{"compound": "dissociation of adsorbed SiCl3OCH(CH3)2 into SiCl2OCH(CH3)2* and Cl* on Si-terminated C54 TiSi2(111)", "method": "harmonic transition-state theory on RPBE//rev-vdW-DF2", "remark": "the reactant is unbound in this method, so this means little", "decadic logarithm of the forward rate coefficient in s⁻¹ at 200 °C": 2.3, "decadic logarithm of the forward rate coefficient in s⁻¹ at 300 °C": 4.1, "decadic logarithm of the forward rate coefficient in s⁻¹ at 400 °C": 5.4}
{"compound": "SiCl3F_ads → SiCl3_ads + F_ads on silicon-terminated NbSi2(10-12)", "method": "harmonic transition-state theory on optB88-vdW//rev-vdW-DF2", "remark": "the same calculation in rev-vdW-DF2 missed its lab check on barriers; the saddle is mainly another motion than the bond's breaking", "decadic logarithm of the forward rate coefficient in s⁻¹ at 200 °C": 5.3, "decadic logarithm of the forward rate coefficient in s⁻¹ at 300 °C": 6.5, "decadic logarithm of the forward rate coefficient in s⁻¹ at 400 °C": 7.3, "log10 of the reverse rate constant in s⁻¹ at 300 °C, per site at unit coverages": 2.8, "log10 of the probability of reaction per surface impingement from the gas at 300 °C": -5.6}
{"compound": "the reaction TiCpCl* → TiCl* + (Cp)* on Al-terminated γ-TiAl(110)", "method": "harmonic transition-state theory on rev-vdW-DF2", "remark": "this method missed its lab check on barriers; the saddle has no imaginary mode on a rigid slab", "decadic logarithm of the forward rate coefficient in s⁻¹ at 200 °C": -4.9, "decadic logarithm of the forward rate coefficient in s⁻¹ at 300 °C": -1.6, "decadic logarithm of the forward rate coefficient in s⁻¹ at 400 °C": 0.6, "log10 of the reverse rate constant in s⁻¹ at 300 °C, per site at unit coverages": 9.7}
{"compound": "loss of one O atom from adsorbed O3 to the Ir(111) surface, leaving O2* and O*, at an oxygen precoverage of 9.7 atoms per nm²", "system": "A = 1.03 nm²", "method": "harmonic transition-state theory on r²SCAN+rVV10//rev-vdW-DF2", "remark": "the same calculation in rev-vdW-DF2 missed its lab check on clean surfaces' barriers; the layer rearranges into a higher form than its reference, and a lower one may exist; it may split as it lands; the search may have missed a lower arrangement of the layer; the barrier may be too low, as DFT didn't follow the whole path", "decadic logarithm of the forward rate coefficient in s⁻¹ at 200 °C": 12.0, "decadic logarithm of the forward rate coefficient in s⁻¹ at 300 °C": 12.1, "decadic logarithm of the forward rate coefficient in s⁻¹ at 400 °C": 12.3}
{"compound": "elementary step CH2CHCHCHCHCHCC* + O* → CHCHCHCHCHCHCC* + OH* on Cu(111)", "method": "harmonic transition-state theory on r²SCAN+rVV10//rev-vdW-DF2", "remark": "the same calculation in rev-vdW-DF2 missed its lab check on barriers", "log10 of the forward rate coefficient in s⁻¹ per surface site at 200 °C, for unit coverages of the reactants": 5.7, "log10 of the forward rate coefficient in s⁻¹ per surface site at 300 °C, for unit coverages of the reactants": 6.9, "log10 of the forward rate coefficient in s⁻¹ per surface site at 400 °C, for unit coverages of the reactants": 7.8, "log10 of the reverse rate constant in s⁻¹ at 300 °C, per site at unit coverages": 4.8}
{"compound": "loss of one H atom from adsorbed CH3CHCH2 to the Mo(321) surface, leaving CH2CHCH2* and H*", "method": "harmonic transition-state theory on rev-vdW-DF2", "remark": "this method missed its lab check on barriers", "decadic logarithm of the forward rate coefficient in s⁻¹ at 200 °C": 10.0, "decadic logarithm of the forward rate coefficient in s⁻¹ at 300 °C": 10.6, "decadic logarithm of the forward rate coefficient in s⁻¹ at 400 °C": 11.0, "log10 of the reverse rate constant in s⁻¹ at 300 °C, per site at unit coverages": 2.8, "log10 of the probability of reaction per surface impingement from the gas at 300 °C": 0.0}
{"compound": "reaction ring-C6* → chain-C6* on Al/Sc-terminated Al3Sc(111)", "system": "chain-C6: a chain of bare carbon atoms, ring-C6: a ring of bare carbon atoms", "method": "harmonic transition-state theory on r²SCAN+rVV10//rev-vdW-DF2", "remark": "the same calculation in rev-vdW-DF2 missed its lab check on barriers", "decadic logarithm of the forward rate coefficient in s⁻¹ at 200 °C": -0.9, "decadic logarithm of the forward rate coefficient in s⁻¹ at 300 °C": 1.8, "decadic logarithm of the forward rate coefficient in s⁻¹ at 400 °C": 3.6, "common logarithm of the rate constant of the back reaction in s⁻¹ at 300 °C": 6.1}
{"compound": "the reaction Ti(NH3)Cl4* → Ti(HCl)(NH2)Cl3* on N/Ti-terminated TiN(100)", "method": "harmonic transition-state theory on RPBE//rev-vdW-DF2", "decadic logarithm of the forward rate coefficient in s⁻¹ at 200 °C": -2.4, "decadic logarithm of the forward rate coefficient in s⁻¹ at 300 °C": 0.1, "decadic logarithm of the forward rate coefficient in s⁻¹ at 400 °C": 1.9, "common logarithm of the rate constant of the back reaction in s⁻¹ at 300 °C": 10.0}